{"compound": "solid Ti(C5Me5)2(NH2)", "system": "P21/c molecular crystal with 4 formula units in the primitive unit cell", "method": "rev-vdW-DF2", "average Ti–N bond length [Å]": 1.961, "average Ti–C bond length [Å]": 2.390, "nearest C–H distance between neighboring molecules [Å]": 2.68, "shortest intermolecular H···H distance [Å]": 2.24, "nearest N–H distance between neighboring molecules [Å]": 2.84}